A surface Ir atom (bonded to 9 Ir, and to Al of the adsorbate; 1.3 Å below the adsorbate-free surface's top heavy atom) beside reacted AlEt3 (split into C4H10Al (on Ir and O) and C2H5 (on O)) on Ir(111) with one fcc-bound O atom per four top-layer Ir atoms (2×2 periodicity) (coverage 0.98 × 10¹⁴ cm⁻²) was studied in r2SCAN+rVV10 (remark: other products may be lower), where its shortest bond length Ir-Ir equals 2.64 Å, its longest bond length Ir-Ir equals 2.79 Å and its bond length Ir-Al (to the adsorbate) equals 2.46 Å.